Calculated properties

| Compound | Case | Method | Remark | Result |
|---|---|---|---|---|
| amorphous TiO₂ surface bearing 4.1 OH groups per nm² | TiCl4 adsorbed on a full inhibitor layer of butanethiol (bound by BuSH + OH* → C4H9S* + H2O; 2.7 per nm²), less one molecule per cell,, supercell area of 1.46 nm² | transition-state theory on optB88-vdW//r2SCAN+rVV10 | not checked against measurements; one patch of a glass that a learned potential made; with estimated vibrations | Arrhenius activation energy of molecular desorption (250 °C) 1.45 eV; log10 of the rate constant of molecular desorption in s⁻¹ (150 °C) -0.2; log10 of the rate constant of molecular desorption in s⁻¹ (250 °C) 3.1; log10 of the rate constant of molecular desorption in s⁻¹ (350 °C) 5.4 |
| bare W(110) slab | tetrakis(dimethylamido)hafnium adsorbed on a full inhibitor layer of aniline (bound by aniline → C6H6N* + ½ H2; 2.0 per nm²), less one molecule per cell,, supercell area of 1.48 nm² | transition-state theory on r2SCAN+rVV10 | not checked against measurements; with estimated vibrations | Arrhenius activation energy of molecular desorption (250 °C) 2.58 eV; log10 of the prefactor of molecular desorption in s⁻¹ (250 °C) 23.7; log10 of the rate constant of molecular desorption in s⁻¹ (150 °C) -7.1; log10 of the rate constant of molecular desorption in s⁻¹ (250 °C) -1.2; log10 of the rate constant of molecular desorption in s⁻¹ (350 °C) 2.8 |
| amorphous SiO₂ surface bearing 4.1 OH groups per nm² | (cyclopentadienyl)trimethoxohafnium adsorbed on a full inhibitor layer of (dimethylamino)trimethylsilane (bound by SiMe3(NMe2) + H* → SiC3H9* + C2H7N; 2.8 per nm²), supercell area of 1.45 nm² | transition-state theory on HSE06-D3(BJ)//r2SCAN+rVV10 | not checked against measurements; one patch of a glass that a learned potential made; the slab has a lower form; with estimated vibrations | Arrhenius activation energy of molecular desorption (250 °C) 0.65 eV; log10 of the rate constant of molecular desorption in s⁻¹ (150 °C) 10.5; log10 of the rate constant of molecular desorption in s⁻¹ (250 °C) 12.0; log10 of the rate constant of molecular desorption in s⁻¹ (350 °C) 13.0 |
| bare Mo(110) slab | HfCl4 adsorbed on a full inhibitor layer of 3-hexyne (bound by hexyne → C6H9* + ½ H2; 3.3 per nm²), less one molecule per cell,, supercell area of 1.54 nm² | transition-state theory on optB88-vdW//r2SCAN+rVV10 | not checked against measurements; it binds more strongly between the inhibitors; with estimated vibrations | Arrhenius activation energy of molecular desorption (250 °C) 0.53 eV; log10 of the rate constant of molecular desorption in s⁻¹ (150 °C) 10.1; log10 of the rate constant of molecular desorption in s⁻¹ (250 °C) 11.3; log10 of the rate constant of molecular desorption in s⁻¹ (350 °C) 12.1 |
| amorphous Si3N4 with 4.3 NH2 and 4.3 NH per nm² | RuO4 adsorbed on a full inhibitor layer of benzotriazole (bound by benzotriazole + NH2* → C6H4N3* + NH3; 3.4 per nm²), 1.16 nm² cell | transition-state theory on optB88-vdW//r2SCAN+rVV10 | not checked against measurements; one patch of a glass that a learned potential made; the slab has a lower form; with estimated vibrations | Arrhenius activation energy of molecular desorption (250 °C) 0.67 eV; log10 of the rate constant of molecular desorption in s⁻¹ (150 °C) 7.4; log10 of the rate constant of molecular desorption in s⁻¹ (250 °C) 8.9; log10 of the rate constant of molecular desorption in s⁻¹ (350 °C) 10.0 |
| bare Ru(0001) slab | tricarbonyl(trimethylenemethane)ruthenium adsorbed on a full inhibitor layer of C6H6 (bound by C6H6 → C6H6*; 2.5 per nm²), less one molecule per cell,, supercell area of 1.57 nm² | transition-state theory on rev-vdW-DF2//r2SCAN+rVV10 | not checked against measurements; with estimated vibrations | Arrhenius activation energy of molecular desorption (250 °C) 3.52 eV; log10 of the rate constant of molecular desorption in s⁻¹ (150 °C) -23.7; log10 of the rate constant of molecular desorption in s⁻¹ (250 °C) -15.7; log10 of the rate constant of molecular desorption in s⁻¹ (350 °C) -10.3 |
| wz-CoO(0001) with 5.7 bridging OH nm⁻², as a model of the native oxide on cobalt | 3-hexyne adsorbed, supercell area of 1.40 nm² | transition-state theory on optB88-vdW//r2SCAN+rVV10 | not checked against measurements; this method nearly closes the oxide's gap | Arrhenius activation energy of molecular desorption (250 °C) 0.65 eV; log10 of the rate constant of molecular desorption in s⁻¹ (150 °C) 9.0; log10 of the rate constant of molecular desorption in s⁻¹ (250 °C) 10.5; log10 of the rate constant of molecular desorption in s⁻¹ (350 °C) 11.5; log10 of the rate constant of molecular desorption in s⁻¹ (450 °C) 12.2 |
| clean TiN(100) surface | MoOCl4 adsorbed on a full inhibitor layer of butylphosphonic acid (bound by BuPO3H2 → PC4H10O3* + ½ H2; 5.6 per nm²), supercell area of 1.78 nm² | transition-state theory on r2SCAN+rVV10 | not checked against measurements; each molecule is taken to wait as the bound ion; the adsorbed precursor is ionized, so this holds only at about one per cell; with estimated vibrations | Arrhenius activation energy of molecular desorption (400 °C) 1.35 eV; log10 of the prefactor of molecular desorption in s⁻¹ (400 °C) 16.6; log10 of the rate constant of molecular desorption in s⁻¹ (250 °C) 3.6; log10 of the rate constant of molecular desorption in s⁻¹ (400 °C) 6.5; log10 of the rate constant of molecular desorption in s⁻¹ (550 °C) 8.3 |
| hydroxylated monoclinic ZrO₂(1̄11) with 4.5 bridging OH nm⁻² | tricarbonyl(trimethylenemethane)ruthenium adsorbed on a full inhibitor layer of bis(dimethylamino)dimethylsilane (bound by SiMe2(NMe2)2 + H* → SiC4H12N* + C2H7N; 2.3 per nm²), less one molecule per cell,, supercell area of 1.33 nm² | transition-state theory on HSE06-D3(BJ)//r2SCAN+rVV10 | not checked against measurements; with estimated vibrations | Arrhenius activation energy of molecular desorption (250 °C) 1.01 eV; log10 of the rate constant of molecular desorption in s⁻¹ (150 °C) 5.2; log10 of the rate constant of molecular desorption in s⁻¹ (250 °C) 7.5; log10 of the rate constant of molecular desorption in s⁻¹ (350 °C) 9.1 |
| bare Cu(111) slab | RuO4 adsorbed on a full inhibitor layer of butanoic acid (bound by nPrCOOH → C4H7O2* + ½ H2; 6.1 per nm²), less one molecule per cell,, supercell area of 1.48 nm² | transition-state theory on optB88-vdW//r2SCAN+rVV10 | not checked against measurements; it binds more strongly between the inhibitors; the adsorbed precursor is ionized, so this holds only at about one per cell; with estimated vibrations | Arrhenius activation energy of molecular desorption (250 °C) 0.74 eV; log10 of the rate constant of molecular desorption in s⁻¹ (150 °C) 6.6; log10 of the rate constant of molecular desorption in s⁻¹ (250 °C) 8.3; log10 of the rate constant of molecular desorption in s⁻¹ (350 °C) 9.4 |
| 2×1-reconstructed Si(100) with both atoms of each dimer terminated by one H apiece | RuO4 adsorbed, supercell area of 1.18 nm² | transition-state theory on rev-vdW-DF2//r2SCAN+rVV10 | not checked against measurements; a lower, reacted state exists; an electron probably moves on adsorption | Arrhenius activation energy of molecular desorption (250 °C) 0.22 eV; log10 of the rate constant of molecular desorption in s⁻¹ (150 °C) 12.5; log10 of the rate constant of molecular desorption in s⁻¹ (250 °C) 13.0 |
| θ-TaN(0001), with a full layer of NH in the places of the next N | butanethiol adsorbed, 0.89 nm² cell | transition-state theory on r2SCAN+rVV10 | not checked against measurements; a structure isn't fully relaxed | Arrhenius activation energy of molecular desorption (250 °C) 0.52 eV; log10 of the prefactor of molecular desorption in s⁻¹ (250 °C) 17.2; log10 of the rate constant of molecular desorption in s⁻¹ (150 °C) 10.9; log10 of the rate constant of molecular desorption in s⁻¹ (250 °C) 12.1; log10 of the rate constant of molecular desorption in s⁻¹ (350 °C) 12.9 |
| Al₂O₃ (amorphous, bare surface) | bis(ethylcyclopentadienyl)ruthenium adsorbed, supercell area of 1.11 nm² | transition-state theory on rev-vdW-DF2//r2SCAN+rVV10 | this method missed its lab check on desorption; includes a rearrangement of the surface; one patch of a glass that a learned potential made | Arrhenius activation energy of molecular desorption (250 °C) 1.43 eV; log10 of the rate constant of molecular desorption in s⁻¹ (150 °C) 1.4; log10 of the rate constant of molecular desorption in s⁻¹ (250 °C) 4.7; log10 of the rate constant of molecular desorption in s⁻¹ (350 °C) 6.9; log10 of the rate constant of molecular desorption in s⁻¹ (450 °C) 8.4 |
| amorphous HfO₂ surface bearing 6.7 OH groups per nm² | (cyclopentadienyl)tris(dimethylamido)hafnium adsorbed on a full inhibitor layer of pyrrole (bound by pyrrole + OH* → C4H4N* + H2O; 3.3 per nm²), less one molecule per cell,, supercell area of 1.19 nm² | transition-state theory on HSE06-D3(BJ)//r2SCAN+rVV10 | not checked against measurements; one patch of a glass that a learned potential made; with estimated vibrations | Arrhenius activation energy of molecular desorption (250 °C) 1.48 eV; log10 of the rate constant of molecular desorption in s⁻¹ (150 °C) 1.4; log10 of the rate constant of molecular desorption in s⁻¹ (250 °C) 4.8; log10 of the rate constant of molecular desorption in s⁻¹ (350 °C) 7.1 |
| bare Co(0001) slab | butanethiol adsorbed, supercell area of 0.84 nm² | transition-state theory on optB88-vdW//r2SCAN+rVV10 | not checked against measurements | Arrhenius activation energy of molecular desorption (250 °C) 1.33 eV; log10 of the rate constant of molecular desorption in s⁻¹ (150 °C) 2.2; log10 of the rate constant of molecular desorption in s⁻¹ (250 °C) 5.2; log10 of the rate constant of molecular desorption in s⁻¹ (350 °C) 7.2; log10 of the rate constant of molecular desorption in s⁻¹ (450 °C) 8.7 |
| amorphous Ta₂O₅ surface bearing 4.7 OH groups per nm² | bis(dimethylamino)dimethylsilane adsorbed, supercell area of 1.27 nm² | transition-state theory on ωB97M-V//r2SCAN+rVV10 | not checked against measurements; one patch of a glass that a learned potential made; the slab has a lower form | Arrhenius activation energy of molecular desorption (250 °C) 1.26 eV; log10 of the rate constant of molecular desorption in s⁻¹ (150 °C) 5.3; log10 of the rate constant of molecular desorption in s⁻¹ (250 °C) 8.2; log10 of the rate constant of molecular desorption in s⁻¹ (350 °C) 10.1; log10 of the rate constant of molecular desorption in s⁻¹ (450 °C) 11.5 |
| Cu native-oxide surrogate, Cu₂O(100) with 5.6 bridging OH per square nanometer | bis(acetylacetonato)dicarbonylruthenium adsorbed, supercell area of 1.43 nm² | transition-state theory on r2SCAN+rVV10 | not checked against measurements | Arrhenius activation energy of molecular desorption (250 °C) 1.03 eV; log10 of the prefactor of molecular desorption in s⁻¹ (250 °C) 19.2; log10 of the rate constant of molecular desorption in s⁻¹ (150 °C) 6.9; log10 of the rate constant of molecular desorption in s⁻¹ (250 °C) 9.2; log10 of the rate constant of molecular desorption in s⁻¹ (350 °C) 10.8; log10 of the rate constant of molecular desorption in s⁻¹ (450 °C) 12.0 |
| OH-terminated a-MoO₃ (4.1 OH/nm²) as a model for molybdenum native oxide | bis(cyclopentadienyl)dihydridomolybdenum adsorbed, supercell area of 1.46 nm² | transition-state theory on rev-vdW-DF2//r2SCAN+rVV10 | not checked against measurements; one patch of a glass that a learned potential made | Arrhenius activation energy of molecular desorption (250 °C) 1.46 eV; log10 of the rate constant of molecular desorption in s⁻¹ (150 °C) 1.2; log10 of the rate constant of molecular desorption in s⁻¹ (250 °C) 4.6; log10 of the rate constant of molecular desorption in s⁻¹ (350 °C) 6.8; log10 of the rate constant of molecular desorption in s⁻¹ (450 °C) 8.4 |